{"formula": "UNaI4Cl2", "sg": "C2", "xc": "r²SCAN+U", "mean Bader charge (Na) [e]": 0.89, "mean Bader charge (U) [e]": 2.20, "mean Bader charge (I) [e]": -0.46, "mean Bader charge (Cl) [e]": -0.62}
{"formula": "ZnB4O7", "sg": "Cmcm", "xc": "r2SCAN meta-GGA", "mean Bader charge (Zn) [e]": 1.44, "mean Bader charge (B) [e]": 2.44, "mean Bader charge (O) [e]": -1.60}